Li6ZrSn in Amm2 / GGA-PBEsol (remark: without LO-TO splitting) / highest zone-center phonon 369 cm⁻¹
K4AgCl5 in R-3m / PBEsol0 (remark: without LO-TO splitting) / highest zone-center phonon 214 cm⁻¹